With DFT (PBEsol), we obtain for MnCo in P4/mmm an incompressibility of 231 GPa.

Calculations on Sc2(SeO3)(SeO4)(TeO3) in P21/c with r2SCAN+rVV10 yield an incompressibility of 45 GPa.

Calculations on Tb4CdS2 in Cmcm with DFT (r2SCAN) yield an incompressibility of 73 GPa.

Calculations on La3SbN2 in Pmmn with r2SCAN+rVV10 yield an incompressibility of 74 GPa.

With DFT (r2SCAN), we obtain for Na2BaMg(PO4)2 in P-3 an incompressibility of 88 GPa.

With DFT (r2SCAN), we obtain for Cs2Te2 in P63/mmc an incompressibility of 9 GPa.

With r2SCAN+U, we obtain for sarcopside-type Ni3(PO4)2 an incompressibility of 113 GPa.

Calculations on Ca2MgPd2 in Immm with DFT (r2SCAN) yield an incompressibility of 59 GPa.

With DFT (LDA), we obtain for pilsenite (Bi4Te3) in R-3m an incompressibility of 45 GPa.

Calculations on FeNi8 in P-31m with DFT (r2SCAN) yield an incompressibility of 216 GPa.

With DFT (r2SCAN), we obtain for CaSc2H7 in I4/mmm an incompressibility of 82 GPa.

With DFT (r2SCAN), we obtain for Fe4CoSi in P4/mmm an incompressibility of 197 GPa.

Calculations on MnBe2 in P63/mmc with DFT (r2SCAN) yield an incompressibility of 104 GPa.

Calculations on BaMn2F6 in P-31m with r2SCAN+U yield an incompressibility of 59 GPa.

Calculations on La4SbSe3 in I4/mmm with r2SCAN+rVV10 yield an incompressibility of 70 GPa.

Calculations on Sc7In3N2 in I4/mmm with DFT (r2SCAN) yield an incompressibility of 93 GPa.

With DFT (r2SCAN), we obtain for Zn2Si2AsP3 in C2 an incompressibility of 89 GPa.

With DFT (r2SCAN), we obtain for LiCdPS4 in I-4 an incompressibility of 29 GPa.

Calculations on K4Al3Si3O12Cl sodalite with DFT (r2SCAN) yield an incompressibility of 80 GPa.

With DFT (r2SCAN), we obtain for Mn5Ge in Cmmm an incompressibility of 72 GPa.

With DFT (r2SCAN), we obtain for Sr3CaCl4F4 in P4mm an incompressibility of 55 GPa.

With DFT (r2SCAN), we obtain for Sr2PtO3 in Immm an incompressibility of 114 GPa.

With DFT (PBEsol), we obtain for Pd5TlAs in P4/mmm an incompressibility of 166 GPa.

With DFT (r2SCAN), we obtain for CaNi2Zn3 in P6/mmm an incompressibility of 98 GPa.